Within HSE06, MnNiGa [P6$_3$/mmc] is found to have an average DOS within approximately ±0.2 eV of the Fermi level of 0.285 states/eV per atom, a spin polarization near E$_F$ of -20.84 % and a highest spin magnetic moment among all atomic sites of 4.188 μ_B.
Within r²SCAN+SOC, Hf$_2$CN [Pmma] is found to have an average DOS within approximately ±0.2 eV of the Fermi level of 0.343 states/eV per atom.
MgCu$_2$Ga [P4/mmm] (+1.2% shear strain between [100] and [001]) was studied in r²SCAN, where its average distance from each atom to its closest neighbor equals 2.626 Å, its shortest Ga nearest-neighbour distance equals 2.626 Å and its largest Ga–ligand distance in the first coordination shell equals 2.879 Å.
MgCd$_2$Zn$_2$O$_5$ [R3m] was studied in PBEsol (remark: doubtful: the gap is so narrow that the bands may be inverted), where its harmonic mean of the directional hole effective masses equals 0.275 m_0.